Calculated properties

crystal & case & method & remark & energy measured from that of the polar phase [meV per 4-atom cell] \\
\hline
SnS-type Janus monolayer Si$_{2}$SeTe having Si–Se atoms on the top face and Si–Te atoms on the bottom face & in a form with the polar displacement along the diagonal, on its own relaxed lattice & DFT-PBEsol & not checked against measurements; the gap closes away from the polar form, so it's sensitive to the k-mesh; the gap closes, so it's sensitive to the k-mesh & 16.85 \\
monolayer SnSe in the SnS structure & at +2% biaxial strain, in a form that is relaxed from a start with the two planes slid opposite ways, and the metals close together between the chalcogens, on the polar form's lattice & r²SCAN+rVV10 & not checked against measurements & 200.35 \\
an SnS-type monolayer of Si2SSe (Si and S above, Si and Se below) & in a form with the cell's two metals shifted opposite ways, on the polar form's lattice & DFT-PBEsol & not checked against measurements; the gap closes away from the polar form, so it's sensitive to the k-mesh; the gap closes, so it's sensitive to the k-mesh & 235.22 \\
monolayer SiSe in the SnS structure & in a form with no polar shift, on its own relaxed lattice & DFT-PBEsol & not checked against measurements; the gap closes away from the polar form, so it's sensitive to the k-mesh; the gap closes, so it's sensitive to the k-mesh & 37.84 \\